DFT results

compound & case & theory & remark & result \\
\hline
amorphous TiO2 with 4.1 OH per nm², carrying the product of O-H* + MoF6 → O-MoF5* + HF (with that O pulled off the surface in the product's settled form) & reaction MoOF5* + H2 → MoHOF4* + HF, simulation cell cross-section 1.46 nm² & rev-vdW-DF2//r²SCAN+rVV10 & not checked against measurements; one patch of a glass that a learned potential made; the adsorbed and transition states count from slightly different forms of the surface; the precursor's own reaction is doubtful; the reference surface relaxed to a lower form; the surface rearranged as it relaxed & energy barrier with respect to the adsorbed state 1.48 eV \\
reaction NbCp(CO)4* → Nb(cyclo[CCHCHCHCH])(CO)4* + H* on Si-terminated NbSi2(10-12) precovered with 15.6 Nb per nm² & cell cross-section 2.05 nm^2 & rev-vdW-DF2 & this method missed its lab check on clean surfaces' barriers; the barrier may be too high, as the path starts above the reactants' lowest state; the clean surface was searched harder than the layer; the clean surface's value is doubtful & transition-state destabilization relative to the clean surface, both energies referenced to the gas (positive = less stable) -6.20 eV \\
reaction Mo(NH3)(Cp)* → Mo(Cp)* + NH3* on Mo/N-terminated β-Mo2N(001) & - & rev-vdW-DF2 & this method missed its lab check & forward barrier E_a,fwd, referenced to the adsorbed reactant 0.09 eV \\
bare Ru(0001) & reaction Ru(C6H6)(chd) → C12H13Ru* + H* (by C-H scission; Ru(C6H6)(chd) = (benzene)(1,3-cyclohexadiene)ruthenium) at a full inhibitor layer of bis(dimethylamino)dimethylsilane (bound by SiMe2(NMe2)2 → SiC6H17N2* + ½ H2; 1.9 per nm²), less one molecule per cell,, 1.57 nm² cell & r²SCAN+rVV10 & not checked against measurements & energy of the adsorbed products relative to the separated reactants -2.52 eV \\
unsupported (210) nanosheet of 11 cation layers taken from cubic rock-salt MgO (Fm-3m) & clean surface & r²SCAN+rVV10 & this method missed its lab check & percent change in the distance between cation planes 1 and 2 with respect to the bulk (counting inward from each surface and averaging the two) 2.0 %; percent change in the distance between cation planes 2 and 3 with respect to the bulk (counting inward from each surface and averaging the two) -21.6 %; percent change in the distance between cation planes 3 and 4 with respect to the bulk (counting inward from each surface and averaging the two) 15.4 %; percent change in the distance between cation planes 4 and 5 with respect to the bulk (counting inward from each surface and averaging the two) -2.9 %; percent change in the distance between cation planes 5 and 6 with respect to the bulk (counting inward from each surface and averaging the two) -0.1 % \\
an extra Cl atom in amorphous Ti42Si8N50 & mean over cells, without zero-point energy & PBEsol on rescaled r²SCAN geometries & not checked against measurements; a most stable site has a host atom moved to another place, and a lower one may have been missed; the glass itself settled at a site, which makes this unsure; a site's energy may be too low, if the glass itself settled; a learned potential made the glass & solution energy per atom at the most stable site relative to Cl2 gas -1.92 eV \\
CsCl-type NiAl & - & r²SCAN+rVV10//rev-vdW-DF2 & - & ΔH_f(298 K), harmonic approximation -0.667 eV per atom \\
dissociative electron capture by gaseous GeHI2 to give GeHI + I⁻ & - & B2GP-PLYP-D3(BJ)//ωB97X-D3(BJ) & not checked against measurements & thermochemical threshold at 0 K -1.43 eV \\
a-InGaZnO4 (cooling rate 270 K/ps) & O atom (bonded to 2 In and 1 Ga; 3.30 Å from the defect) at an O vacancy (charge 0; the missing O was bonded to 1 In, 2 Ga and 1 Zn; nearest metals Ga at 1.5 Å, Zn at 1.7 Å, Ga at 2.4 Å, In at 2.5 Å and In at 3.5 Å) & r2SCAN & such values missed their lab check; a learned potential made the glass & ¹⁷O quadrupolar coupling constant C_Q 5.21 MHz; quadrupolar asymmetry 0.30 \\
the gas-phase dissociative electron attachment e⁻ + SiCl2(NiPr2) → SiCl2⁻ + NiPr2 & - & r²SCAN-D4//ωB97X-D3(BJ) & not checked against measurements & thermochemical threshold at 0 K 0.88 eV \\
amorphous SiO2 bearing 4.1 OH groups per square nanometer & Cl atom (in Cl2Ta; bonded to Ta) of the adsorbed product of the step O-H* + (O)2TaCl3* → (O)3TaCl2* + HCl (earlier: TaCl5 binds at O-H and loses Cl as HCl, then the grafted group loses Cl as HCl to another O-H), adsorbed at an areal density of 0.69/nm² & r²SCAN on r²SCAN+rVV10 geometries & one small patch, and a learned potential made the glass; the surface is metastable, as it has a lower form; the product may have lower forms & atoms-in-molecules (AIM) charge on Cl in the ground state -0.48 e; Bader atomic charge q(Cl) in the core-hole final state, hole charge counted 0.15 e; ΔN_Bader of the adsorbate (core-hole state minus ground state, overestimates charge transfer) 0.30 \\
surface reaction CF3CO_ads → CF2CO_ads + F_ads on single-crystal Ir(211) & - & rev-vdW-DF2 & not checked against measurements & ΔE_r (each adsorbed species calculated separately) -0.20 eV \\